Calculated properties

## wurtzite ZnO (space group P63mc), Sn on Zn's site next to a vacancy of Zn, in its lowest form at each charge
hybrid DFT (HSE06) results
remark: it may have changed its form; not checked against measurements
defect level E(+1/0) − E_v, hydrostatic strain with ΔV/V₀ = -1.5%: 0.481 eV

## zinc-blende GaAs (space group F-43m), interstitial C, in its lowest form at each charge
hybrid DFT (HSE06) results
remark: the spin is unsure
defect level E(+1/0) − E_v, hydrostatic strain with ΔV/V₀ = -1.5%: 0.547 eV
defect level E(+1/0) − E_v, hydrostatic strain with ΔV/V₀ = +1.5%: 0.555 eV
charge transition level ε(+1/0) relative to the VBM at -2% biaxial strain in the (001) plane, most favorable defect orientation: 0.557 eV
charge transition level ε(+1/0) relative to the VBM at +2% biaxial strain in the (001) plane, most favorable defect orientation: 0.474 eV
thermodynamic transition level (+1/0) relative to the valence band maximum, uniaxial stress along [110] giving -1% strain, energetically preferred orientation: 0.525 eV
thermodynamic transition level (+1/0) relative to the valence band maximum, uniaxial stress along [110] giving +1% strain, energetically preferred orientation: 0.532 eV

## baddeleyite (zirconium oxide), N_{O}-Si_{Zr} associate, most stable geometry for each charge state
hybrid DFT (HSE06) results
remark: the supercell may bias an open shell's anisotropy; a charge isn't stable at this strain; not checked against measurements
defect level E(+3/+2) − E_v, hydrostatic strain with ΔV/V₀ = -1.5%: 2.315 eV
ε(+3/+2) − E_VBM at +2% biaxial (001) strain: 2.334 eV
(+3/+2) charge transition level above the VBM at +1% strain under uniaxial stress along [100]: 2.296 eV

## α-aluminium oxide (space group R-3c), Ca_{Al}-V_{O} associate, most stable geometry for each charge state
hybrid DFT (HSE06) results
remark: the supercell may bias an open shell's anisotropy; not checked against measurements
defect level E(0/-1) − E_v, hydrostatic strain with ΔV/V₀ = -1.5%: 4.968 eV
defect level E(0/-1) − E_v, hydrostatic strain with ΔV/V₀ = +1.5%: 4.931 eV
ε(0/-1) − E_VBM at -2% biaxial (001) strain: 4.954 eV
ε(0/-1) − E_VBM at +2% biaxial (001) strain: 4.752 eV
thermodynamic transition level (0/-1) relative to the valence band maximum, uniaxial stress along [100] giving -1% strain, energetically preferred orientation: 4.969 eV
thermodynamic transition level (0/-1) relative to the valence band maximum, uniaxial stress along [100] giving +1% strain, energetically preferred orientation: 4.930 eV

## cubic scandium(III) oxide (space group Ia-3), N_{O}-V_{Sc} associate, most stable geometry for each charge state
hybrid DFT (HSE06) results
remark: the supercell may bias an open shell's anisotropy; not checked against measurements
defect level E(+2/+1) − E_v, hydrostatic strain with ΔV/V₀ = -1.5%: 2.227 eV
defect level E(+2/+1) − E_v, hydrostatic strain with ΔV/V₀ = +1.5%: 2.343 eV
charge transition level ε(+2/+1) relative to the VBM at -2% biaxial strain in the (001) plane, most favorable defect orientation: 2.074 eV
charge transition level ε(+2/+1) relative to the VBM at +2% biaxial strain in the (001) plane, most favorable defect orientation: 2.269 eV
thermodynamic transition level (+2/+1) relative to the valence band maximum, uniaxial stress along [110] giving -1% strain, energetically preferred orientation: 2.237 eV
thermodynamic transition level (+2/+1) relative to the valence band maximum, uniaxial stress along [110] giving +1% strain, energetically preferred orientation: 2.293 eV

## alpha-quartz silicon(IV) oxide, Sn_{Si}-Li_{i} associate, most stable geometry for each charge state
hybrid DFT (HSE06) results
remark: the supercell may bias an open shell's anisotropy; not checked against measurements
defect level E(+1/0) − E_v, hydrostatic strain with ΔV/V₀ = -1.5%: 4.749 eV
defect level E(+1/0) − E_v, hydrostatic strain with ΔV/V₀ = +1.5%: 4.627 eV
ε(+1/0) − E_VBM at -2% biaxial (001) strain: 4.805 eV
thermodynamic transition level (+1/0) relative to the valence band maximum, uniaxial stress along [100] giving -1% strain, energetically preferred orientation: 4.732 eV
thermodynamic transition level (+1/0) relative to the valence band maximum, uniaxial stress along [100] giving +1% strain, energetically preferred orientation: 4.611 eV

## cubic boron monoarsenide (space group F-43m), point defect Ti_{B}, most stable geometry for each charge state
hybrid DFT (HSE06) results
remark: not checked against measurements
defect level E(+1/0) − E_v, hydrostatic strain with ΔV/V₀ = -1.5%: 0.621 eV
defect level E(+1/0) − E_v, hydrostatic strain with ΔV/V₀ = +1.5%: 0.438 eV
charge transition level ε(+1/0) relative to the VBM at -2% biaxial strain in the (001) plane, most favorable defect orientation: 0.520 eV
charge transition level ε(+1/0) relative to the VBM at +2% biaxial strain in the (001) plane, most favorable defect orientation: 0.101 eV
thermodynamic transition level (+1/0) relative to the valence band maximum, uniaxial stress along [110] giving -1% strain, energetically preferred orientation: 0.553 eV
thermodynamic transition level (+1/0) relative to the valence band maximum, uniaxial stress along [110] giving +1% strain, energetically preferred orientation: 0.493 eV

## rutile tin(IV) oxide (space group P42/mnm), point defect Cr_{Sn}, most stable geometry for each charge state
hybrid DFT (HSE06) results
remark: the supercell may bias an open shell's anisotropy; not checked against measurements
defect level E(0/-1) − E_v, hydrostatic strain with ΔV/V₀ = -1.5%: 1.774 eV
defect level E(0/-1) − E_v, hydrostatic strain with ΔV/V₀ = +1.5%: 1.599 eV
ε(0/-1) − E_VBM at -2% biaxial (001) strain: 1.855 eV
ε(0/-1) − E_VBM at +2% biaxial (001) strain: 1.546 eV
(0/-1) charge transition level above the VBM at -1% strain under uniaxial stress along [100]: 1.703 eV
(0/-1) charge transition level above the VBM at +1% strain under uniaxial stress along [100]: 1.671 eV

## monoclinic HfO2 (space group P21/c), Lu on Hf's site next to a vacancy of O, in its lowest form at each charge
hybrid DFT (HSE06) results
remark: the supercell may bias an open shell's anisotropy; its two charges lie on unlike sites or axes; not checked against measurements
defect level E(+1/0) − E_v, hydrostatic strain with ΔV/V₀ = -1.5%: 3.898 eV
defect level E(+1/0) − E_v, hydrostatic strain with ΔV/V₀ = +1.5%: 3.939 eV
ε(+1/0) − E_VBM at -2% biaxial (001) strain: 3.944 eV
ε(+1/0) − E_VBM at +2% biaxial (001) strain: 3.941 eV
(+1/0) charge transition level above the VBM at -1% strain under uniaxial stress along [100]: 3.937 eV
(+1/0) charge transition level above the VBM at +1% strain under uniaxial stress along [100]: 3.890 eV

## hafnium zirconate (space group Pc), Ga_{Hf}-Y_{Zr} associate, ordered phase of the alloy, minimum-energy defect configuration at each q
hybrid DFT (HSE06) results
remark: the pair may not be bound; its two charges lie on unlike sites or axes; not checked against measurements
defect level E(0/-2) − E_v, hydrostatic strain with ΔV/V₀ = -1.5%: 1.370 eV
defect level E(0/-2) − E_v, hydrostatic strain with ΔV/V₀ = +1.5%: 1.406 eV
ε(0/-2) − E_VBM at -2% biaxial (001) strain: 1.345 eV
ε(0/-2) − E_VBM at +2% biaxial (001) strain: 1.399 eV
(0/-2) charge transition level above the VBM at -1% strain under uniaxial stress along [100]: 1.391 eV
(0/-2) charge transition level above the VBM at +1% strain under uniaxial stress along [100]: 1.381 eV

## rhombohedral LaAlO3 (space group R-3c), Mn on Al's site, in its lowest form at each charge
hybrid DFT (HSE06) results
remark: rough, as the host's stress is far from linear; the supercell may bias an open shell's anisotropy; not checked against measurements
defect level E(+1/0) − E_v, hydrostatic strain with ΔV/V₀ = -1.5%: 2.690 eV
defect level E(+1/0) − E_v, hydrostatic strain with ΔV/V₀ = +1.5%: 2.492 eV
ε(+1/0) − E_VBM at +2% biaxial (001) strain: 2.286 eV
thermodynamic transition level (+1/0) relative to the valence band maximum, uniaxial stress along [100] giving -1% strain, energetically preferred orientation: 2.497 eV
thermodynamic transition level (+1/0) relative to the valence band maximum, uniaxial stress along [100] giving +1% strain, energetically preferred orientation: 2.509 eV

## aluminium nitride, Sc_{Al}-Ti_{Al} associate, most stable geometry for each charge state
hybrid DFT (HSE06) results
remark: not checked against measurements
defect level E(+1/0) − E_v, hydrostatic strain with ΔV/V₀ = -1.5%: 3.565 eV
defect level E(+1/0) − E_v, hydrostatic strain with ΔV/V₀ = +1.5%: 3.491 eV
ε(+1/0) − E_VBM at -2% biaxial (001) strain: 3.842 eV
ε(+1/0) − E_VBM at +2% biaxial (001) strain: 3.207 eV
thermodynamic transition level (+1/0) relative to the valence band maximum, uniaxial stress along [100] giving -1% strain, energetically preferred orientation: 3.586 eV
thermodynamic transition level (+1/0) relative to the valence band maximum, uniaxial stress along [100] giving +1% strain, energetically preferred orientation: 3.458 eV